Computed values

wurtzite AlN (P63mc), Be on Al's site next to Y on Al's site, charge 0, spin 1/2, about C1 symmetry, nucleus: Al with 4 N at 1.88 to 1.90 Å, 4.37 Å from the atom with the most spin / HSE06 (remark: the isotropic part lacks core polarization) / smallest-magnitude principal value of the ²⁷Al hyperfine tensor: 11.3 MHz / aluminum-27 A-tensor principal value ranked second by magnitude: 11.5 MHz / largest-magnitude principal component of A(²⁷Al): 23.2 MHz
sapphire (aluminum oxide), Ag_{Al}, charge 0, spin 1, about C3 symmetry, nucleus: Al with 6 O at 1.82 to 1.99 Å, 3.25 Å from the atom with the most spin, mean of 3 alike / HSE06 (remark: the isotropic part lacks core polarization) / smallest-magnitude principal value of the ²⁷Al hyperfine tensor: -1.93 MHz / aluminum-27 A-tensor principal value ranked second by magnitude: -2.89 MHz / largest-magnitude principal component of A(²⁷Al): -3.31 MHz